{"formula": "amorphous In-Ga oxide (In:Ga = 3:1)", "case": "O atom (bonded to 4 In; 3.19 Å from the defect) at an O vacancy holding one H (charge +1; as H on metal; the missing O was bonded to 3 In; nearest metals In at 2.0 Å, In at 2.1 Å, In at 2.2 Å, In at 3.7 Å and In at 3.7 Å)", "xc": "DFT (r2SCAN)", "remark": "such values missed their lab check; a learned potential made the glass", "oxygen-17 quadrupolar coupling C_Q [MHz]": -0.85, "electric field gradient asymmetry parameter": 0.59}
{"formula": "gaseous CuH2⁺", "case": "singlet, rearranged, cation of: copper dihydride", "xc": "ωB97X-D3(BJ)", "Hirshfeld atomic charge of Cu [e]": 0.84, "Hirshfeld charge q(H) per atom [e]": 0.08}
{"formula": "one He atom on free-standing monolayer h-BN with a six-atom hole (one ring) whose 6 rim atoms each carry one H", "xc": "r²SCAN+rVV10", "remark": "r2SCAN+rVV10 missed its lab check on the few such cases measured", "permeation transition-state energy relative to the gas phase [eV]": 0.49, "adsorption energy E_ads in the physisorbed state (negative when bound) [eV]": -0.012, "translocation barrier measured from the physisorption minimum [eV]": 0.50}
{"formula": "NiAl(110)/α-quartz SiO2(0001) CSL heterointerface (O-terminated SiO2) with interstitial C", "case": "one solute atom per 1.74 nm², matched at 15:8 surface cells, rotated by 30°, SiO2 strained by 2.9% and 0.8%", "xc": "RPBE", "remark": "the same calculation in r2SCAN missed its lab check; an idealized interface, with no sites tried inside the SiO2; the partner has distorted; the conductor would break within itself first; the fracture surfaces are metastable; the bare oxygen-rich face may have a lower form", "change in Griffith work of interfacial separation per solute atom (Rice-Wang, negative if embrittling), solute on the NiAl fracture surface [eV]": -0.30}
{"formula": "gas-phase reaction SiMe3(NEt2) → SiHMe3 + EtN=CHMe", "xc": "CCSD(T)//PBE0-D3(BJ)", "remark": "not checked against measurements", "ΔH(298 K) of reaction [kJ/mol]": 126.2}
{"formula": "Rh2O3(II)", "xc": "RPBE//rev-vdW-DF2", "remark": "not checked against measurements", "E_form [eV/atom]": -0.5, "experiment": "Rh2O3 (phase not stated): formation enthalpy = -91.5 kcal/mol (298 K)"}
{"formula": "gaseous VI", "case": "name: vanadium monoiodide", "xc": "ωB97M-V//ωB97X-D3(BJ)", "remark": "a ground state's spin is unsure", "V 4s character of the excess-electron orbital in the relaxed anion [%]": 77, "I 5p character of the excess-electron orbital in the relaxed anion [%]": 6, "excess-electron orbital weight outside the occupied free-atom shells (relaxed anion) [%]": 14, "RMS radius of the excess-electron orbital in the relaxed anion [Å]": 2.5}
{"formula": "reaction WOCl(g) + e⁻ → WCl(g) + O⁻(g)", "xc": "PBE0-D3(BJ)//ωB97X-D3(BJ)", "remark": "not checked against measurements", "0 K thermochemical threshold energy [eV]": 5.97}